Calculated properties

[GGA-PBEsol] LaSc₂Ga₃ in P4/mmm, +1.6% biaxial strain in the (001) plane, other dimensions held: minimum optical phonon frequency ω_min at the Γ point (imaginary modes negative) = 74.33 cm⁻¹
[PET-OMat-S (machine-learned potential)] Fe5Si in Cmmm: minimum optical phonon frequency ω_min at the Γ point (imaginary modes negative) = 121.8 cm⁻¹